Calculated properties

When a $\mathrm{Pt_{Ga}}$ center in zinc-blende GaAs (F$\bar{4}$3m, No. 216) (charge 0, spin 3/2, about Td symmetry, nucleus: Pt with 4 As at 2.44 Å, part of the defect and with the most spin) is calculated with r2SCAN on HSE06 geometries (remark: transition-metal guests' couplings missed their lab check; the ground state is unsure; the orbital term is left out, and may be large; in a test radical the isotropic part was over 25% off the all-electron value), the anisotropic ¹⁹⁵Pt hyperfine coupling constant b (A∥ = a + 2b) is 0.00 MHz.